First-principles data

Experimentally, BaCuFSe (P4/nmm) has a band gap of 3.0 eV (298 K, bulk sample, undoped). HSE06 gives tetragonal BaCuFSe (space group P4/nmm, #129) a calculated band-gap energy of 2.53 eV. r2SCAN gives orthorhombic FeMn4Sb4 (space group Imm2, #44) an enthalpy of formation of -0.12 eV per atom. r²SCAN+U predicts that LuCrO3 (space group R3c) has a volume per atom of 11.1 Å³/atom. PBE gives tetragonal Co5Pt13Sn2 (space group P4/mmm, #123) a volume per atom of 15.1 Å³/atom. PBEsol+DMFT at 600 K gives orthorhombic CrO3Y (double counting: following, kelvin: 600) a magnetic-ion character at the poorer band edge in DMFT, set to 0 if gapless or if a wide band determines the gap of 78 % and a DMFT lasting moment m averaged over the Cr sites of 2.9 μB. HSE06 gives monoclinic K2NaS3Sb (space group Cc, #9) a calculated band-gap energy of 3.44 eV. PBEsol+DMFT at 600 K predicts that orthorhombic MnO6Pd3 (space group Cmmm, #65) has a magnetic-ion character at the poorer band edge in DMFT, set to 0 if gapless or if a wide band determines the gap of 1 % and a DMFT lasting moment m averaged over the Mn sites of 4.8 μB. r2SCAN gives rhombohedral Al2BaZn6 (space group R-3m, #166) a volume per atom of 19.0 Å³/atom.